First-principles data

Q: What does GGA-PBEsol give for alpha-NaH2N?
A: The ε_s is 5.5.

Q: What does GGA-PBEsol give for rock-salt muriate of potash in No. 225?
A: The ε_s is 5.3.
As measured, KCl (Fm-3m) has a static permittivity of 4.68 (temperature doubtful, printed as about 20 K).